DFT results

We ran DFT (r2SCAN) on the (100) surface of Ti4MoC4 (I4/m) (13.5 Å film) and found that its mean distance to the nearest neighbour is 2.041 Å, its distance between the film's outermost nuclei is 12.90 Å and its shortest distance between two atoms is 1.940 Å.